## clean (100) surface of cubic TaN after uptake of 20.8 F atoms/nm², removal of one surface atom as NF3(g), in-plane supercell area: 0.77 nm2
RPBE//r2SCAN+rVV10 results
remark: not checked against measurements; a rebuilt layer, which a real surface needn't reach; an upper bound; r2SCAN+rVV10's magnetism here may be an artefact; the slab may be too thin; the starting surface has a lower form
removal energy (at the easiest site found, with any ligands taken from the surface): 13.10 eV

## the reaction Ir(CH2CH)(C2H4)* → Ir(CH2CH)* + C2H4* on Ir(100)
optB88-vdW//rev-vdW-DF2 results
remark: this method puts whole depositions too far uphill
reaction energy (each species adsorbed separately): 0.26 eV